First-principles data

[r2SCAN] SrTaO3 (I4/mcm, no. 140): shear modulus μ = 83 GPa, Young's modulus E = 218 GPa
[r2SCAN] ErRe2 (P63/mmc): shear modulus μ = 59 GPa, Young's modulus E = 164 GPa
[r2SCAN] Ce2HfO5 (Pnma, no. 62): shear modulus μ = 57 GPa, Young's modulus E = 147 GPa
[r2SCAN] AlNb4N5 (P63/mmc): shear modulus μ = 232 GPa, Young's modulus E = 562 GPa
[r²SCAN+rVV10] Cs2NaAs (Cmcm): shear modulus μ = 6 GPa, Young's modulus E = 15 GPa
[r²SCAN+rVV10] NiCuBi (Fm-3m, no. 225): shear modulus μ = 38 GPa, Young's modulus E = 103 GPa
[r²SCAN+rVV10] Cu2HgTeI2 (Cmc2_1, no. 36): shear modulus μ = 12 GPa, Young's modulus E = 31 GPa
[r2SCAN] Nb4MoC5 (I4/m, no. 87): shear modulus μ = 202 GPa, Young's modulus E = 500 GPa
[r2SCAN] Ti2Ir2Au2Al (Immm, no. 71): shear modulus μ = 80 GPa, Young's modulus E = 212 GPa
[r²SCAN+rVV10] Be4PoSe3 (Pm, no. 6): shear modulus μ = 49 GPa, Young's modulus E = 121 GPa
[r2SCAN] SrScSbS (P4/nmm): shear modulus μ = 38 GPa, Young's modulus E = 94 GPa
[r²SCAN+rVV10] ZrCuSiAs-type LaZnAsO (P4/nmm): shear modulus μ = 45 GPa, Young's modulus E = 113 GPa